Computed values

Calculations on an In atom (bonded to 6 O at 2.13 to 2.32 Å) in amorphous In-Zn-O with In:Zn = 1:1 (quenched sample no. 7, free of defects) with LAK on r²SCAN geometries (remark: such values missed their lab check, which had only other elements; a learned potential made the glass) yield a quadrupole coupling C_Q of ¹¹⁵In of -150 MHz.
Calculations on an O atom (bonded to 1 In, 1 Ga and 2 Zn; 3.36 Å from the defect) at an O vacancy holding one H (charge +1; as H on metal; the missing O was bonded to 2 In and 1 Zn; nearest metals In at 2.1 Å, Zn at 2.5 Å, Zn at 2.6 Å, In at 2.7 Å and Zn at 3.2 Å) in amorphous In-Ga-Zn-O (In:Ga:Zn = 2:1:2) with HSE06 on r²SCAN geometries (remark: such values missed their lab check; a learned potential made the glass) yield a quadrupole coupling C_Q of ¹⁷O of 2.01 MHz.
Calculations on the elementary step *SiHF₂ → *SiF₂ + *H on tetragonal-phase MoSi₂(110) with mixed Mo/Si termination with harmonic transition-state theory on r²SCAN+rVV10//rev-vdW-DF2 (remark: the same calculation in rev-vdW-DF2 missed its lab check on barriers; the saddle has no imaginary mode on a rigid slab; the saddle is mainly another motion than the bond's breaking) yield a log10 of the forward rate constant in s⁻¹ (200 °C) of 10.5, a log10 of the forward rate constant in s⁻¹ (300 °C) of 11.0, a log10 of the forward rate constant in s⁻¹ (400 °C) of 11.3 and a log10 of the backward rate constant in s⁻¹ (300 °C, per site at unit coverages) of 10.7.
Calculations on an O atom (bonded to 1 Ga and 2 Zn; 2.00 Å from the defect) at interstitial H (charge -1; as a hydroxyl; nearest metals Ga at 2.3 Å, Ga at 2.5 Å, Ga at 2.5 Å, Zn at 3.0 Å and Zn at 3.5 Å) in amorphous Ga-Zn-O with Ga:Zn = 1:2 with HSE06 on r²SCAN geometries (remark: such values missed their lab check; a learned potential made the glass; metals trap two of the electrons, and in HSE06 such forms are almost never as stable as charge +1) yield a quadrupole coupling C_Q of ¹⁷O of 4.68 MHz.
Calculations on randomly placed Ti atoms on Al sites in RuAl [Pm-3m] (11.8 per 100 lattice sites, or 24% of the Al sites) with r²SCAN on PBEsol geometries yield a density of states at the Fermi level of 0.70 states/(eV atom).
Calculations on a Ga atom (bonded to 4 O; 3.93 Å from the defect) at an O vacancy (charge +2; the missing O was bonded to 1 In and 3 Zn; nearest metals Zn at 2.2 Å, In at 2.3 Å, Zn at 2.3 Å, Zn at 2.9 Å and Zn at 3.7 Å) in amorphous In-Ga-Zn-O (In:Ga:Zn = 5:1:6) with DFT (r2SCAN) (remark: not checked against measurements; a learned potential made the glass; includes a lasting rearrangement of the glass; without the cell's charged background, about 0.2 eV higher per unit of positive charge; with the core hole its sign may differ) yield an initial-state Ga 1s binding-energy shift (relative to its element's mean in the defect-free film) of 0.20 eV and an initial-state Ga 1s binding-energy shift (relative to the same atom without the defect) of 0.43 eV.
Calculations on a Ga vacancy near the interface of pseudomorphic Al0.25Ga0.75N on GaN(0001) (1.6 Å into the Al0.25Ga0.75N from interface 1, the Ga face, (0001), of GaN against Al0.25Ga0.75N, at a site bonded to 4 N) with hybrid DFT (HSE06) (remark: one site in one model; a metastable level; the defect moves or rebonds away from this site; this method missed its lab check; includes rebonding) yield a vertical level above valence band of GaN (charge +3 to +2) of 2.05 eV, a relaxation energy after the vertical transition (charge +3 to +2) of 1.05 eV, a vertical level above valence band of GaN (charge +2 to +3) of -0.11 eV, a relaxation energy after the vertical transition (charge +2 to +3) of 1.11 eV and a mass-weighted displacement ΔQ between the charge states (+3/+2) of 4.2 amu^½ Å.
Calculations on nitrogen vacancies in InN (defects of charge +1 at 1 × 10²⁰ cm⁻³, no scattering by free electrons or holes) with PBEsol (partly with r²SCAN force constants) + T-matrix and Boltzmann transport (remark: the same calculation in r2SCAN missed its lab check on dopants that give free carriers; the defect's scattering is probably a little low; the host's gap nearly or wholly closes in this functional; a lower structure may have been missed; this charge state may not be the stable one) yield a lattice thermal conductivity at 300 K (perpendicular to c) of 37.7 W/(m K) and a lattice thermal conductivity at 300 K (along c) of 40.0 W/(m K).
With PBEsol on HSE06 geometries, we obtain for Ca on Ga's site next to Fe on Ga's site in wurtzite GaN [P63mc] (charge 0, spin 2, about Cs symmetry, nucleus: Ga with 4 N at 1.93 to 1.98 Å, 3.13 Å from the atom with the most spin, mean of 2 alike) (remark: the isotropic part lacks core polarization) an isotropic ⁶⁹Ga hyperfine coupling a of 10.5 MHz and an axial ⁶⁹Ga hyperfine coupling b (A∥ = a + 2b) of 1.07 MHz.
Calculations on a Cl atom (bonded to Si of the surface) of reacted TiCl4 (split into Cl3Ti (on Ge and Si) and Cl (on Si)) on bare Si0.5Ge0.5(100), with buckled dimers (p(2×2)) (coverage 0.82 per nm²) with HSE06 ΔSCF on r²SCAN+rVV10 geometries (remark: its lab check passed, but had no case like this; one random arrangement of the alloy; other products may be lower) yield a core-level Cl 2p3/2 binding energy (from the vacuum level of the adsorbate-free surface, calibrated to one measured line) of 203.58 eV.
Calculations on the hydrogen–silicon complex (Hᵢ–Si_C) in 4H-SiC (at the h site of C, total magnetic moment 1 μ_B for q = 0 and 0 μ_B for q = -1, metastable configuration for q = -1) with r²SCAN + one-dimensional multiphonon theory with HSE06 coupling (remark: one charge is never the lowest (negative U); other routes probably dominate; such values missed their lab check badly, and real capture can be far faster) yield a direct multiphonon capture cross-section at 300 K (hole capture at charge -1) of 8e-16 cm².
With r²SCAN+rVV10, we obtain for the reaction Se-Se + HCl → Se-Cl + H-Se of one molecule with one Se-Se bond in amorphous As2Se3 (at one 2.35 Å bond picked for a low transition state and for a low product, with the attacked Se bonded to 1 Se and 1 As, and the leaving Se to 1 Se and 1 As at an angle of 92° to the bond, at the transition state) (remark: a learned potential made the glass; the highest of 2 saddles) an imaginary wavenumber with the rest of the glass held still of 30 cm-1, a distance from the attacked Se to the leaving Se of 2.55 Å, a distance from the attacked Se to the molecule's Cl of 3.59 Å, a distance from the molecule's Cl to the transferred H of 1.71 Å and a distance from the leaving Se to the transferred H of 1.62 Å.
Calculations on Pd_3/TaC(100) (clean surface) (most stable configuration found, no reaction with the surface) with r²SCAN+rVV10 (remark: this method missed its lab check) yield a binding energy per atom against isolated adatoms (positive if bound) of 0.39 eV, an energy to detach one atom as an isolated adatom of 0.57 eV and a binding energy per atom against free atoms (positive if bound) of 4.01 eV.
With HSE06 ΔSCF on r²SCAN geometries, we obtain for a Ga atom (neighbours O at 1.81, 1.85 and 1.93 Å; H at 1.57 Å; nearest metal Ga at 3.08 Å; 1.57 Å from the defect) at an O vacancy holding one H (charge -1; as H on metal; the missing O was bonded to 2 Ga and 1 Zn; nearest metals Zn at 1.6 Å, Ga at 1.7 Å, Ga at 1.9 Å, Ga at 3.2 Å and Ga at 3.2 Å) in amorphous In-Ga-Zn oxide (In:Ga:Zn = 1:4:1) (remark: not checked against measurements; a learned potential made the glass; metals trap two of the electrons, and in HSE06 such forms are almost never as stable as charge +1; without the cell's charged background, about 0.2 eV higher per unit of positive charge) a core-level Ga 2p binding-energy shift (relative to its element's mean in the defect-free film) of -0.42 eV.
With r²SCAN+rVV10, we obtain for the etch step (*Ge)2Ge(OH)2 + H2O(g) + NH3(g) → (*Ge)Ge(OH)3 + *GeH + NH3(g) (H2O breaking the Ge-Ge back bond, with NH3 as the proton's relay; once the site has reacted with 1 H2O) on Ge(111), with one H on each top Ge atom (1.25 nm² cell) (remark: the saddle covers only a later part of the step) a zero-point correction to the activation barrier (from the adsorbed state) of -0.12 eV and a zero-point correction to the transition-state energy (relative to the separated reactants) of 0.06 eV.
Calculations on N ingress at the Al-terminated (100) face of NiAl (starting at the energetically preferred surface site and ending at the preferred site in the first 2.15 Å below the surface, 1.5 N atoms/nm²) with rev-vdW-DF2 (remark: not checked against measurements) yield an overall barrier (without zero-point energy) of 2.18 eV, a zero-point correction to the barrier of -0.01 eV and a rate prefactor (300 °C) of 5.6e+12 s⁻¹.
Calculations on rhodium interstitial in amorphous Zn₂SiO₄ (q = +1, EF = Eg/2 above the VBM, average of the lowest-energy sites of all cells) with r²SCAN+rVV10 on r²SCAN geometries (remark: not checked against measurements; a learned potential made the glass) yield a solution energy (against bulk Rh) of 1.54 eV and a solution energy (against a free Rh atom) of -4.25 eV.
With r²SCAN+rVV10, we obtain for a single Ni atom adsorbed on Au(100) a distance to the nearest Au atom (at its lowest site) of 2.49 Å, a height above the clean surface's outermost atom (at its lowest site) of 1.20 Å, a Bader charge (at its lowest site) of 0.40 e and a magnitude of its Hirshfeld spin moment (at its lowest site) of 1.04 μB.
Calculations on an O atom (neighbours Ga at 1.96 Å (which has 5 O), Zn at 2.06 Å (5 O), In at 2.11 Å (5 O), In at 2.32 Å (5 O); 2.42 Å from the defect) at an O vacancy (charge +2; the missing O was bonded to 2 In, 1 Ga and 1 Zn; nearest metals In at 2.1 Å, Ga at 2.2 Å, In at 2.3 Å, Zn at 2.6 Å and In at 3.2 Å) in amorphous In-Ga-Zn-O (In:Ga:Zn = 2:3:1) (broadening = 1 eV, energy calibrated to expt. ZnO peak) with r²SCAN with half a core hole (remark: not checked against measurements; a learned potential made the glass) yield a peak cross-section of the O K-edge absorption (1st of 2 peaks) of 1.16 Mb and a peak cross-section of the O K-edge absorption (2nd of 2 peaks) of 0.42 Mb.
With ωB97M-V/SMD//B3LYP-D4, we obtain for OH⁻ attack on the Ge-Ge bond of Ge(OH)-Ge in water, at a corner site of a ten-atom Ge cluster capped with H that models a Ge(111) surface (1 M etchant, +3 explicit H2O, direct reaction, no adduct formed) (remark: this method missed its lab check; ωB97M-V's barriers for Ge and SiGe are far above those from measured etch rates) a gas-phase electronic part of the Gibbs energy barrier at 25 °C of -55.3 kJ/mol, a continuum solvation part of the Gibbs energy barrier at 25 °C of 97.4 kJ/mol, a zero-point part of the Gibbs energy barrier at 25 °C of -2.9 kJ/mol, a thermal enthalpy part of the Gibbs energy barrier at 25 °C of -0.6 kJ/mol and an entropic (-TΔS) part of the Gibbs energy barrier at 25 °C of 55.4 kJ/mol.
With LAK with a full core hole on r²SCAN geometries, we obtain for an O atom (neighbours Zn at 1.95 Å (which has 5 O), Zn at 1.98 Å (4 O), Zn at 1.99 Å (4 O), Zn at 2.02 Å (4 O)) in amorphous Ga-Zn-O with Ga:Zn = 1:5 (no defects, quench #3, broadening = 1 eV, energy calibrated to expt. ZnO peak) (remark: such values missed their lab check; a learned potential made the glass) a peak energy of the O K-edge absorption (5th of 5 peaks) of 546.8 eV.
With RPBE on r²SCAN geometries, we obtain for yttrium at the molybdenum position (Y_Mo) in MoN [Pnma, orthorhombic] (remark: not checked against measurements; the perfect host can distort, which makes this less sure) a solution energy (against bulk Y and bulk Mo) of -0.86 eV.
Calculations on the copper–yttrium complex (Cuᵢ–Y_Hf) in m-HfO₂ (charge +1, spin 1/2, about C1 symmetry, nucleus: O with 1 Cu at 1.90 Å, 2 Hf at 2.13 to 2.14 Å and 1 Y at 2.30 Å, 1.9 Å from the atom with the most spin) with DD-PBE0 on HSE06 geometries yield an isotropic ¹⁷O hyperfine coupling a of -30.1 MHz, an axial ¹⁷O hyperfine coupling b (A∥ = a + 2b) of -16.9 MHz and a net spin on the atom (in its Voronoi cell) of 0.093 electrons.
With HISS, we obtain for As on Ga's site near the interface of Al2O3 on As-terminated In0.5Ga0.5As(001) (2.3 Å into the In0.5Ga0.5As from interface 1, the upper As-terminated (001) face of In0.5Ga0.5As against Al2O3) (remark: one site in one model; shallow levels aren't counted) a stable charge with the Fermi level at the VBM of In0.5Ga0.5As of 2 e and a stable charge with the Fermi level at the CBM of In0.5Ga0.5As of 0.00 e.